DFT results

Calculations on the (0001) facet of CaYCuAs2 (P63mc) with r²SCAN yield a surface formation energy of 1.12 J/m2.

With r²SCAN, we obtain for the (30-31) facet of Fe3AlSi2 (P6/mmm) a surface formation energy of 2.01 J/m2.